DFT (PBEsol) predicts that a free-standing 2D crystal of Zr3Se4S2 has a mean distance to the nearest neighbour of 2.603 Å, a height between the outermost atoms of 3.203 Å, a lattice constant a of 6.416 Å, a lattice constant b of 11.11 Å, a mean distance from Se to its 3 nearest neighbours of 2.680 Å and a mean distance from S to its 3 nearest neighbours of 2.543 Å.